TiNi$_{4}$Au (F$\bar{4}$3m), neutral Au vacancy, 24-site supercell / DFT-r2SCAN / mean outward displacement of first-shell atoms from the defect site -0.030 angstrom / maximum atomic displacement in the host lattice 0.057 angstrom
SrGeF$_{6}$ (strontium hexafluorogermanate) (R$\bar{3}$), neutral Ge vacancy, 32-site supercell / DFT-PBEsol / mean outward displacement of first-shell atoms from the defect site -0.492 angstrom / maximum atomic displacement in the host lattice 2.184 angstrom
WMo$_{8}$ (I4/mmm), neutral W-on-Mo antisite (next to 6 Mo and 2 W), 27-site supercell / DFT-r2SCAN / mean outward displacement of first-shell atoms from the defect site 0.001 angstrom / maximum atomic displacement in the host lattice 0.002 angstrom
CaYRhPd (F$\bar{4}$3m), neutral Pd-on-Ca antisite, 32-site supercell / DFT-r2SCAN / mean outward displacement of first-shell atoms from the defect site -0.047 angstrom / maximum atomic displacement in the host lattice 0.139 angstrom
Rh$_{5}$GaS$_{8}$ (F222), neutral Ga-on-Rh antisite (6-fold site), 28-site supercell / DFT-r2SCAN / mean outward displacement of first-shell atoms from the defect site 0.067 angstrom / maximum atomic displacement in the host lattice 0.121 angstrom
In$_{3}$AlAs$_{4}$ (R$\bar{3}$m), neutral As vacancy (next to 3 Al and 3 In), 32-site supercell / DFT-r2SCAN / mean outward displacement of first-shell atoms from the defect site 0.187 angstrom / maximum atomic displacement in the host lattice 0.254 angstrom
TaCu$_{3}$Zn$_{2}$ (P4/mmm), neutral Cu-on-Ta antisite, 24-site supercell / DFT-r2SCAN / mean outward displacement of first-shell atoms from the defect site -0.060 angstrom / maximum atomic displacement in the host lattice 0.091 angstrom
K$_{2}$TiFeO$_{6}$ (P4mm), neutral Fe vacancy, 40-site supercell / DFT-r2SCAN / mean outward displacement of first-shell atoms from the defect site -0.403 angstrom / maximum atomic displacement in the host lattice 1.861 angstrom
Ge7Si5 (Pm), neutral Ge-on-Si antisite (site 1 of 5), 24-atom cell / DFT-r2SCAN / mean outward displacement of first-shell atoms from the defect site 0.034 angstrom / maximum atomic displacement in the host lattice 0.040 angstrom
CaF2 (P-62m), neutral F vacancy (11-fold site), 54-atom cell / DFT-HSE06 / mean outward displacement of first-shell atoms from the defect site 0.012 angstrom / maximum atomic displacement in the host lattice 0.071 angstrom
Mg$_{12}$AuIn$_{3}$ (P4/mmm), neutral Mg vacancy (site 2 of 5), 32-site supercell / DFT-r2SCAN / mean outward displacement of first-shell atoms from the defect site -0.039 angstrom / maximum atomic displacement in the host lattice 0.064 angstrom
BaAl2S4 (P4/nbm), neutral S vacancy, 28-atom cell / DFT-HSE06 / mean outward displacement of first-shell atoms from the defect site -0.147 angstrom / maximum atomic displacement in the host lattice 0.209 angstrom
CaMg6VO8 (P4/mmm), neutral O vacancy (next to 1 Ca and 5 Mg), 32-atom cell / DFT-r2SCAN / mean outward displacement of first-shell atoms from the defect site 0.015 angstrom / maximum atomic displacement in the host lattice 0.035 angstrom
BaCu2InS4 (I-42m), neutral Ba vacancy, 32-atom cell / DFT-r2SCAN / mean outward displacement of first-shell atoms from the defect site -0.007 angstrom / maximum atomic displacement in the host lattice 0.113 angstrom
Zr$_{2}$RuPd (P4/mmm), neutral Ru-on-Zr antisite, 32-site supercell / DFT-r2SCAN / mean outward displacement of first-shell atoms from the defect site -0.034 angstrom / maximum atomic displacement in the host lattice 0.348 angstrom
PdCo$_{7}$Si$_{2}$Ge$_{2}$ (Pm), neutral Co vacancy (site 5 of 7), 24-site supercell / DFT-r2SCAN / mean outward displacement of first-shell atoms from the defect site -0.015 angstrom / maximum atomic displacement in the host lattice 0.186 angstrom
Ta$_{2}$Nb$_{2}$W$_{7}$Mo (P3m1), neutral W vacancy (next to 4 Ta and 4 W), 36-site supercell / DFT-r2SCAN / mean outward displacement of first-shell atoms from the defect site -0.036 angstrom / maximum atomic displacement in the host lattice 0.113 angstrom
Mo$_{2}$Se$_{3}$Te (R3m), neutral Se vacancy (site 1 of 3), 24-site supercell / r²SCAN+rVV10 / mean outward displacement of first-shell atoms from the defect site -0.058 angstrom / maximum atomic displacement in the host lattice 0.064 angstrom
WMo3 (P4/mmm), neutral W-on-Mo antisite (next to 8 Mo), 32-atom cell / DFT-r2SCAN / mean outward displacement of first-shell atoms from the defect site 0.002 angstrom / maximum atomic displacement in the host lattice 0.002 angstrom
Nb$_{3}$AlC$_{2}$N$_{2}$ (P3m1), neutral N-on-C antisite (site 1 of 2), 32-site supercell / DFT-r2SCAN / mean outward displacement of first-shell atoms from the defect site -0.019 angstrom / maximum atomic displacement in the host lattice 0.117 angstrom
Pd$_{5}$Cu$_{4}$ (I4/mmm), neutral Pd vacancy (next to 6 Cu and 6 Pd), 27-site supercell / DFT-r2SCAN / mean outward displacement of first-shell atoms from the defect site -0.035 angstrom / maximum atomic displacement in the host lattice 0.260 angstrom
PtAu8Ag6 (R-3), neutral Pt-on-Au antisite (next to 5 Ag, 7 Au and 1 Pt), 30-atom cell / DFT-r2SCAN / mean outward displacement of first-shell atoms from the defect site -0.022 angstrom / maximum atomic displacement in the host lattice 0.110 angstrom
In$_{6}$AlP$_{5}$Sb$_{2}$ (R3m), neutral Sb vacancy (next to 1 Al and 3 In), 42-site supercell / DFT-r2SCAN / mean outward displacement of first-shell atoms from the defect site -0.323 angstrom / maximum atomic displacement in the host lattice 0.602 angstrom
AgAl (I4mm), neutral Ag vacancy (site 4 of 4), 24-site supercell / DFT-r2SCAN / mean outward displacement of first-shell atoms from the defect site -0.035 angstrom / maximum atomic displacement in the host lattice 0.158 angstrom
ZrMn$_{2}$Pd$_{9}$ (P4/mmm), neutral Mn-on-Pd antisite (site 2 of 4), 24-site supercell / DFT-PBEsol / mean outward displacement of first-shell atoms from the defect site 0.011 angstrom / maximum atomic displacement in the host lattice 0.107 angstrom
Zr$_{3}$S$_{4}$Te$_{2}$ (P3m1), neutral Zr vacancy (site 3 of 3), 36-site supercell / r²SCAN+D3(BJ) (remark: doubtful: the cell, or its vacuum, may be too small for this result) / mean outward displacement of first-shell atoms from the defect site -0.048 angstrom / maximum atomic displacement in the host lattice 0.413 angstrom
Ag$_{3}$SbF$_{12}$ (P$\bar{1}$), neutral F vacancy (site 4 of 6), 32-site supercell / DFT-PBEsol / mean outward displacement of first-shell atoms from the defect site 0.002 angstrom / maximum atomic displacement in the host lattice 0.230 angstrom
Rh$_{3}$CuAl$_{2}$ (P4/mmm), neutral Cu vacancy, 24-site supercell / DFT-r2SCAN / mean outward displacement of first-shell atoms from the defect site -0.032 angstrom / maximum atomic displacement in the host lattice 0.082 angstrom
PtPdGe$_{4}$ (R$\bar{3}$m), neutral Ge-on-Pd antisite, 24-site supercell / DFT-r2SCAN / mean outward displacement of first-shell atoms from the defect site 0.078 angstrom / maximum atomic displacement in the host lattice 0.079 angstrom
Hf$_{3}$Zr$_{2}$CN$_{4}$ (R3m), neutral N vacancy (site 2 of 4), 30-site supercell / DFT-r2SCAN / mean outward displacement of first-shell atoms from the defect site 0.061 angstrom / maximum atomic displacement in the host lattice 0.082 angstrom
elpasolite-type K2LiFeF6 (Fm-3m), neutral Li vacancy, 40-atom cell / DFT-r2SCAN / mean outward displacement of first-shell atoms from the defect site 0.103 angstrom / maximum atomic displacement in the host lattice 0.103 angstrom
LaRhC$_{2}$ (P4$_{1}$), neutral Rh vacancy, 32-site supercell / DFT-r2SCAN / mean outward displacement of first-shell atoms from the defect site 0.065 angstrom / maximum atomic displacement in the host lattice 0.175 angstrom